First-principles data

crystal  symmetry  theory  average volume per atom [Å³ per atom]
Tm4SiC2  Cmcm, orthorhombic  r2SCAN  19.1